Calculated properties

[r2SCAN] Na2LiN (Fm-3m, #225): density ρ = 2.15 g/cm^3
[r2SCAN+U] Ba2Fe6O11 (C2/m, #12): density ρ = 5.02 g/cm^3
[r2SCAN] MnRhIr2Si2 (P21/m): density ρ = 11.91 g/cm^3, E_coh = 6.09 eV/atom, DOS(E_F) = 0.41 per eV per atom
[r2SCAN] NaCrH4 (Cm, #8): density ρ = 2.16 g/cm^3, E_coh = 2.42 eV/atom
[r2SCAN+rVV10] Ti2Te2Se (R-3m, #166): density ρ = 6.09 g/cm^3, formation energy with respect to competing phases = 78 meV per atom, E_coh = 4.47 eV/atom, DOS(E_F) = 0.39 per eV per atom
[r2SCAN] Ti3Ta2MoB4 (Amm2, #38): density ρ = 9.08 g/cm^3, formation energy with respect to competing phases = 53 meV per atom, E_coh = 6.74 eV/atom, DOS(E_F) = 0.53 per eV per atom
[r2SCAN+rVV10] Cs2TlInCl6 (Fm-3m, #225): density ρ = 4.00 g/cm^3, formation energy with respect to competing phases = 19 meV per atom, E_coh = 3.27 eV/atom
[r2SCAN+U] Sr3Ca2Fe3O12 (R3, #146): density ρ = 4.81 g/cm^3, formation energy with respect to competing phases = 80 meV per atom, DOS(E_F) = 0.25 per eV per atom
[r2SCAN] Ca3Th3Sb2Se6 (C2): density ρ = 6.77 g/cm^3, formation energy with respect to competing phases = 119 meV per atom, E_coh = 4.97 eV/atom
[r2SCAN] Ba2LaIrO6 (R-3): density ρ = 7.40 g/cm^3, formation energy with respect to competing phases = -25 meV per atom, E_coh = 5.75 eV/atom, DOS(E_F) = 0.28 per eV per atom
[r2SCAN] Sr2YTaO6 (R-3): density ρ = 6.34 g/cm^3, formation energy with respect to competing phases = 10 meV per atom, E_coh = 6.71 eV/atom
[r2SCAN] ScTi2Rh4Sb (I4/mmm): density ρ = 8.93 g/cm^3, formation energy with respect to competing phases = 230 meV per atom, E_coh = 5.41 eV/atom, DOS(E_F) = 0.96 per eV per atom
[r2SCAN] ordered Cs0.5K0.5O (P-62m, #189): density ρ = 3.95 g/cm^3, formation energy with respect to competing phases = 36 meV per atom, E_coh = 2.93 eV/atom
[r2SCAN] Li2Mn2OS2 (I4/mmm, #139): density ρ = 3.20 g/cm^3, formation energy with respect to competing phases = 82 meV per atom, E_coh = 4.05 eV/atom
[r2SCAN+rVV10] rubidium tetrabromoaurate (RbAuBr4) (C2/c, #15): density ρ = 5.11 g/cm^3, formation energy with respect to competing phases = -25 meV per atom, E_coh = 2.62 eV/atom; vs lab value: RbAuBr4 (phase not stated): density = 4.92 g/cm³ (pycnometry)
[r2SCAN+rVV10] CsK2Zn3Sb3 (P63/mcm, #193): density ρ = 4.38 g/cm^3, formation energy with respect to competing phases = 16 meV per atom, E_coh = 2.27 eV/atom
[r2SCAN] LaIrPtSi (Cmcm, #63): density ρ = 11.84 g/cm^3, E_coh = 6.63 eV/atom, DOS(E_F) = 0.323 per eV per atom
[r2SCAN+rVV10] AgBiSn2Se4 (C2/m): density ρ = 7.01 g/cm^3, formation energy with respect to competing phases = 36 meV per atom, E_coh = 3.30 eV/atom
[r2SCAN] YNiGa2 (Cmcm, #63): density ρ = 6.96 g/cm^3, formation energy with respect to competing phases = 14 meV per atom, E_coh = 4.31 eV/atom, DOS(E_F) = 0.36 per eV per atom
[r2SCAN] Mg3CoO4 (Pm-3m, #221): density ρ = 4.35 g/cm^3, E_coh = 5.15 eV/atom
[r2SCAN] VNiB3 (Cmcm, #63): density ρ = 6.02 g/cm^3, formation energy with respect to competing phases = -5 meV per atom, E_coh = 6.15 eV/atom, DOS(E_F) = 0.37 per eV per atom
[r2SCAN] VN2H2 (P-3m1, #164): density ρ = 3.36 g/cm^3, formation energy with respect to competing phases = 156 meV per atom, E_coh = 4.35 eV/atom
[r2SCAN+rVV10] PbBi2Se4 (R-3m, #166): density ρ = 7.70 g/cm^3, formation energy with respect to competing phases = 1 meV per atom, E_coh = 3.22 eV/atom
[r2SCAN] VCoNi (Imm2), no spin: density ρ = 8.44 g/cm^3, E_coh = 4.73 eV/atom, DOS(E_F) = 0.889 per eV per atom